An isolated sheet of Ta2CrS6 (C2/m, No. 12) (2 layers) was studied in HSEsol, where its magnetic moment per atom equals 0.31 Bohr magnetons per atom.
A Sn_In center (site 2 of 3) in In3Ga3AlSb7 (Cm, No. 8) (1 in 9) was studied in LDA (remark: doubtful: it includes the strain energy of another functional's geometry), where its substitution energy E_sub equals 0.59 eV.
Within r²SCAN, a (0001)-oriented VPt3 surface (P63/mmc, No. 194) (4.5 Å film) is found to have a γ_surf of 1.78 J/m2.
Within r²SCAN, a neutral Si-on-Sc antisite in Sc3Si5 (P31m) (24-atom cell) is found to have a mean radial displacement of the defect's first coordination shell (positive outward) of -0.026 angstrom and a maximum host-atom displacement of 0.112 angstrom.
Within r2SCAN+SOC, the (110) surface of TiWMoAl (F-43m) (6.6 Å film) is found to have a vacuum work function of 4.56 eV.
Within HISS+SOC, Ca2PdAu (Fm-3m) is found to have a mean density of states in a window of roughly ±0.2 eV centred on EF of 0.350 states/eV per atom and an average band velocity magnitude at EF of 8.229 10⁵ m/s.
A Sn_Pt center (next to 6 Te) in Pt2Te3 (R-3m, No. 166) (1 in 16) was studied in N12 (remark: doubtful: it includes the strain energy of another functional's geometry), where its substitution energy E_sub equals 1.09 eV.
Within r²SCAN, a neutral V_Ga center (next to 2 As and 2 P) in In5Ga2P6As (P1, No. 1) (28-atom cell, from the pure elements) is found to have an E_form of 4.18 eV.